Q: What does MACE-MPA-0 (machine-learned potential) give for a neutral vacancy on the N sublattice (V_N) (site 2 of 6) in Sc2InAl3N6 (#38) (24-atom supercell, elemental reference states)?
A: The formation energy is 1.4 eV.

Q: What does PBEsol give for a neutral vacancy on the P sublattice (V_P) (next to 2 Ga and 2 In) in In2GaP3 (#44) (30-atom supercell, elemental reference states)?
A: The formation energy is 2.9 eV.

Q: What does r2SCAN give for a neutral Sn vacancy (site 2 of 3) in Sn3Ge6Si (Cm) (30-atom cell, from the pure elements) (remark: doubtful: it includes the strain energy of another functional's geometry)?
A: The formation energy is 2.8 eV.

Q: What does PBEsol give for a neutral vacancy on the Cu sublattice (V_Cu) in KCu4S3 (#123) (32-atom supercell, elemental reference states)?
A: The formation energy is 0.4 eV.

Q: What does r²SCAN+rVV10 give for a neutral vacancy on the La sublattice (V_La) in hexagonal LaCl3 (#176) (La-rich limit, 24-atom supercell) (remark: doubtful: it includes the strain energy of another functional's geometry)?
A: The formation energy is 14.3 eV.

Task: estimate the PBE result for neutral antisite Nb on the Ta sublattice (Nb_Ta) in B2TaNbO8 (#119) (48-atom supercell, elemental reference states).
Answer: formation energy 0.6 eV

Task: estimate the PET-OMat-S+D3(BJ) (machine-learned potential) result for neutral antisite Al on the Sc sublattice (Al_Sc) in ordered Sc0.75Al0.25N (#215) (32-atom supercell, elemental reference states).
Answer: formation energy 0.7 eV

Task: estimate the revPBE result for a neutral vacancy on the N sublattice (V_N) in ε-Ti2N (#136) (Ti-rich limit, 24-atom supercell) (remark: doubtful: it includes the strain energy of another functional's geometry).
Answer: formation energy 0.2 eV

Q: What does PET-MAD-S 1.6 (machine-learned potential) give for a neutral vacancy on the vanadium sublattice (v_V) in VTaC2 (#123) (32-atom supercell, elemental reference states)?
A: The formation energy is 3.8 eV.

Task: estimate the PBEsol result for a neutral O interstitial in V2H (I41/amd) (24-atom cell, V-rich).
Answer: formation energy -2.9 eV

Q: What does PET-OMat-S+D3(BJ) (machine-learned potential) give for a neutral vacancy on the Te sublattice (V_Te) (3-fold site) in Sb2STe2 (#160) (35-atom supercell, elemental reference states)?
A: The formation energy is 1.4 eV.

Q: What does PBE+D3(BJ) give for the neutral H interstitial (H_i) in rhombohedral Sb (#166) (32-atom supercell, elemental reference states) (remark: doubtful: it includes the strain energy of another functional's geometry)?
A: The formation energy is 1.1 eV.

Q: What does optB88-vdW give for a neutral vacancy on the Si sublattice (V_Si) (site 4 of 8) in Si8C7Ge (#6) (32-atom supercell, elemental reference states) (remark: doubtful: it includes the strain energy of another functional's geometry)?
A: The formation energy is 4.7 eV.

Q: What does MACE-MPA-0 (machine-learned potential) give for a neutral vacancy on the Se sublattice (V_Se) (next to 1 Cu and 3 Ir) in FeCuIr4Se8 (#216) (28-atom supercell, elemental reference states) (remark: not the ground state)?
A: The formation energy is 2.6 eV.

Q: What does PET-OMat-S (machine-learned potential) give for a neutral vacancy on the Mn sublattice (V_Mn) in Na2MnCoAs2 (#115) (24-atom supercell, elemental reference states)?
A: The formation energy is 0.5 eV.

Q: What does PET-OMat-S (machine-learned potential) give for neutral antisite Zn on the Cd sublattice (Zn_Cd) (site 2 of 2) in Cd2Zn3S4Se (#8) (30-atom supercell, elemental reference states)?
A: The formation energy is -0.4 eV.